Simulation summary

Task: estimate the r2SCAN+rVV10 result for a gain peak (mostly the O-H stretch of OH bonded to Si) in the infrared difference spectrum (after less before, reacting groups only, field normal to the surface, 20 cm-1 line width) of the step O-SiMe3* + SiCl4 → O-SiCl3* + SiMe3Cl (earlier: SiMe3(NMe2) binds at O-H and loses NMe2 as HNMe2) on α-cristobalite SiO2(101) with 4.9 single silanols per nm² (1.6 nm² cell) (remark: such values missed their lab check in r2SCAN+rVV10; the product may have lower forms).
Answer: harmonic frequency 3838 cm^-1